With r2SCAN+rVV10, we obtain for SiH2-adsorbed α-cristobalite SiO2 (101) surface, 4.9 single silanol groups/nm² (coverage 0.61 per nm², reacted: SiOH3 (with OH from the surface, on Si)) (remark: this method missed its lab check; other products may be lower) a reactive adsorption energy from the gas (negative if exothermic) of -2.58 eV.
Calculations on SiMe2Cl2 adsorbed on bare Cu(111) (coverage 1.14 per nm², reacted: split into SiC2H6Cl (on Cu) and Cl (on Cu), 1 Si-Cl bond opened) with vdW-DF2 (remark: the same calculation in r2SCAN+rVV10 missed its lab check; other products may be lower) yield a reactive adsorption energy from the gas (negative if exothermic) of -0.22 eV.
With rev-vdW-DF2, we obtain for the SiBr4/CoSi2(111) adsorption system, bare substrate with Si-Co-Si trilayer termination (coverage 0.91 per nm², reacted: split into SiBr2 (on Co and Si) and 2 × Br (on Co and Si), 2 Br-Si bonds opened) (remark: not checked against measurements; other products may be lower) a reactive adsorption energy from the gas (negative if exothermic) of -1.90 eV.
With rev-vdW-DF2//r2SCAN+rVV10, we obtain for HF adsorbed on aminated monoclinic HfO2 (001) with surface densities of 3.8 bridging NH2 and 3.8 bridging OH per nm² (coverage 0.95 per nm², reacted: split into F (on Hf) and H (on N), 1 F-H bond opened) (remark: not checked against measurements; the surface is metastable, as it has a lower form; other products may be lower) a reactive adsorption energy from the gas (negative if exothermic) of -1.97 eV.
With rev-vdW-DF2, we obtain for ZnMe2 adsorbed on bare Ru(0001) (coverage 0.99 per nm², reacted: split into ZnCH3 (on Ru) and CH3 (on Ru), 1 Zn-C bond opened) (remark: the same calculation in r2SCAN+rVV10 missed its lab check; other products may be lower) a reactive adsorption energy from the gas (negative if exothermic) of -2.21 eV.
Calculations on B2H6 adsorbed on the Mo(110)(2×1)-O surface with O in threefold hollows at 1/2 ML (coverage 0.89 per nm², reacted: split into B2H5 (on Mo and O) and H (on Mo), 2 B-H bonds opened) with r2SCAN+rVV10 (remark: not checked against measurements; other products may be lower) yield a reactive adsorption energy from the gas (negative if exothermic) of -1.30 eV.
Calculations on O3 on bare beta-Mo2N(001) (coverage 0.69 per nm², reacted: split into 3 × O (on Mo), 2 O-O bonds opened) with vdW-DF2 (remark: the same calculation in r2SCAN+rVV10 missed its lab check; the surface is metastable, as it has a lower form; other products may be lower) yield a reactive adsorption energy from the gas (negative if exothermic) of -11.67 eV.
Calculations on SF4/RuAl(110), clean surface (coverage 1.00 per nm², reacted: split into SF (on Ru), F (on Al) and 2 × F (on Al and Ru), 3 S-F bonds opened) with rev-vdW-DF2 (remark: the same calculation in r2SCAN+rVV10 missed its lab check; other products may be lower) yield a reactive adsorption energy from the gas (negative if exothermic) of -6.46 eV.
Calculations on HF adsorbed on bare bixbyite In2O3(111) (coverage 0.56 per nm², reacted: split into F (on In) and H (on O), 1 F-H bond opened) with rev-vdW-DF2//r2SCAN+rVV10 (remark: not checked against measurements; other products may be lower) yield a reactive adsorption energy from the gas (negative if exothermic) of -1.85 eV.
Calculations on AlMe2Cl adsorbed on bare amorphous InGaZnO4 (coverage 0.86 per nm², reacted: split into AlCH3Cl (on O) and CH3 (on O), 1 Al-C bond opened) with ωB97M-V//r2SCAN+rVV10 (remark: not checked against measurements; one small patch, and a learned potential made the glass; counts from the monomer, though the vapour can be largely dimers; other products may be lower) yield a reactive adsorption energy from the gas (negative if exothermic) of -3.84 eV.
Calculations on CF adsorbate on NH2/NH-terminated β-Si3N4(0001) (6.0 NH2 nm⁻², 6.0 NH nm⁻²) (coverage 0.67 per nm², reacted: CH2NF (with NH2 from the surface, on Si)) with HSE06-D3//r2SCAN+rVV10 (remark: not checked against measurements; other products may be lower) yield a reactive adsorption energy from the gas (negative if exothermic) of -2.52 eV.
With rev-vdW-DF2, we obtain for SiHMe3 adsorbed on bare W(110) (coverage 0.88 per nm², reacted: split into SiC3H9 (on W) and H (on W), 1 Si-H bond opened) (remark: the same calculation in r2SCAN+rVV10 missed its lab check; other products may be lower) a reactive adsorption energy from the gas (negative if exothermic) of -1.95 eV.
With RPBE-D3//r2SCAN+rVV10, we obtain for SiH2(NEt2)2 adsorbed on fluorinated wurtzite ZnO(10-10), with 11.9 F per nm² (coverage 0.50 per nm², reacted: its Si on 1 F, rearranged, and in the adsorbate 1 Si-H bond opened and 1 N-H bond formed, and in the surface 1 Zn-F bond opened and 1 Zn-F bond formed) (remark: not checked against measurements; electrons probably enter the slab's conduction band, so it's sensitive to the cell and method; the surface is metastable, as it has a lower form; other products may be lower) a reactive adsorption energy from the gas (negative if exothermic) of -1.88 eV.
With rev-vdW-DF2//r2SCAN+rVV10, we obtain for Ti(NMe2)4 adsorbed on bare anatase TiO2(101) (coverage 0.52 per nm², reacted: split into TiC6H18N3 (on O and Ti) and C2H6N (on Ti), 1 Ti-N bond opened) (remark: not checked against measurements; other products may be lower) a reactive adsorption energy from the gas (negative if exothermic) of -1.93 eV.
Calculations on ClF3 adsorbed on bare θ-TaN(0001), ending in Ta (coverage 1.12 per nm², reacted: split into Cl (on Ta) and 3 × F (on Ta), 3 Cl-F bonds opened) with vdW-DF2 (remark: the same calculation in r2SCAN+rVV10 missed its lab check; the surface is metastable, as it has a lower form) yield a reactive adsorption energy from the gas (negative if exothermic) of -15.70 eV.
Calculations on Me2AlCl adsorbed on the Si(100)-(2×1) surface with each dimer atom capped by one F (coverage 0.85 per nm², reacted: split into AlCH3FCl (with F from the surface, on F) and CH3 (on Si), 1 Al-C bond opened) with HSE06-D3//r2SCAN+rVV10 (remark: not checked against measurements; counts from the monomer, though the vapour can be largely dimers; other products may be lower) yield a reactive adsorption energy from the gas (negative if exothermic) of -2.24 eV.